DFT results

r2SCAN meta-GGA run on Ag5Au3Sn4O12 [P-62m], wavelength: 633, thickness: 10 finished: a* (CIE 1976 L*a*b*) = 0.00, b* value = -2, chroma C* = 2, flat-surface solar absorptance = 81 %, light transmittance τ_v of a layer of thickness 10 nm under daylight illumination = 80 %, spectral width of the hyperbolic region = 0.00 eV
r²SCAN+rVV10 run on Ta3BSe [Cmcm] finished: calculated band gap = 0.00 eV
r2SCAN meta-GGA run on Si6P2S [Pmma] finished: theoretical density = 2.08 g/cm^3, E_compound − E_competing phases = 64 meV/atom, E_coh per atom = 4.34 eV atom⁻¹
DFT (PBE) run on SrRh2P2 [I4/mmm], (103) face finished: work function Φ = 3.92 eV
DFT (PBE) run on BaCaBi [I4/mmm], (001) face finished: surface energy = 0.25 J m⁻²
band alignment in G0W0 (on r²SCAN's bands) run on TlZn2Ga3S8 [P-4], (120) face finished: G0W0 ionization potential = 7.68 eV, G0W0 electron affinity of the most stable surface = 4.64 eV
r2SCAN meta-GGA run on MgAl2GeAs4 [I-4] finished: theoretical density = 3.94 g/cm^3, E_compound − E_competing phases = 32 meV/atom, E_coh per atom = 3.50 eV atom⁻¹
VASP (LDA) run on 30 nm of Ge with 1×10²⁰ cm⁻³ Ga on 1×10¹⁷ cm⁻³ P, after 0.2 s at 750 °C finished: active surface doping concentration = 9.99 10¹⁹ cm⁻³
r²SCAN+rVV10 run on NaY2Ru [Fm-3m] finished: magnetic moment = 0.00 μB per atom
Our DFT code (PBEsol) run on GaN: GaN with 1 O and 3 H added, and 1 Ga and 1 N removed, in charge state +1, structure d2aa23 finished: energy referenced to the starting point = -2.43 eV
rev-vdW-DF2 run on ScTe3 [P21/m] finished: magnetic moment = 0.00 μB per atom
HSE06 hybrid DFT run on Tl2CdO2Cl4 [C2/m] finished: calculated band gap = 2.57 eV
Our DFT code (r²SCAN) run on CuGaS2, doped with 10^16.5 cm⁻³ Be, grown at 925 °C with anion share 1 and copper share 1 (remark: in holes, at the solubility limit) finished: common logarithm of the doping limit per cubic centimetre = 21.18
r2SCAN meta-GGA run on beta-MoGe2 [I4/mmm] finished: formation enthalpy = -0.10 eV atom⁻¹
DFT (PBE) run on ZrCuAs2 [P4/nmm] finished: V/N = 17.2 A^3/atom
r²SCAN+rVV10 run on TlBiF6 [R-3] finished: magnetic moment = 0.00 μB per atom